Calculations on potassium gadolinium copper sulfide (KGd₂CuS₄) (Cmcm) with DFT-r2SCAN yield a Vzz(K) of 0.64 ×10²¹ V/m², an EFG asymmetry parameter η at the K site of 0.74, an absolute value of the nuclear quadrupole coupling constant of potassium of 0.930 MHz, a frequency of the uppermost K NQR line of 0.506 MHz, a Vzz(Gd) of 2.09 ×10²¹ V/m² and an EFG asymmetry parameter η at the Gd site of 0.20.